Calculated properties

Crystal & Case & Theory & Remark & Quadrupole coupling C_Q of ¹⁷O [MHz] & Field-gradient asymmetry η \\
\hline
a-InGaZnO$_4$ obtained at a quenching rate of 270 K ps⁻¹ & O atom (bonded to 2 In and 2 Zn; 3.53 Å from the defect) at interstitial H (charge -1; as a hydroxyl; nearest metals In at 2.5 Å, In at 2.5 Å, In at 2.8 Å, Zn at 2.8 Å and In at 3.0 Å) & DFT (r2SCAN) & such values missed their lab check; a learned potential made the glass; metals trap two of the electrons, and in HSE06 such forms are almost never as stable as charge +1 & 1.60 & 0.14 \\